First-principles data

DFT-r2SCAN predicts that O_i at the fcc Cu asymmetric Σ75 (3 -4 0)/(2 -11 10) GB (52.2° misorientation) (site ranked 31 of 96 from the most stable by a learned potential, 1.04 solute atoms per nm²) has a shortest O-Cu distance of 1.99 Å, a Bader charge of the O solute of -1.11 e and a Voronoi volume of the O solute of 8.8 Å³.
HSE06 on r²SCAN geometries predicts that a Ga atom (bonded to 4 O; 3.63 Å from the defect) at an O vacancy holding one H (charge -1; as H on metal; the missing O was bonded to 1 In and 2 Ga; nearest metals Ga at 1.6 Å, Ga at 2.2 Å, In at 2.5 Å, Ga at 2.7 Å and Ga at 3.5 Å) in In-Ga-Zn oxide (amorphous, 2:3:1 metal atomic ratio) (remark: such values missed their lab check; a learned potential made the glass; it may ionize in a larger cell; metals trap two of the electrons, and in HSE06 such forms are almost never as stable as charge +1) has a quadrupole coupling C_Q of ⁷¹Ga of 23.2 MHz.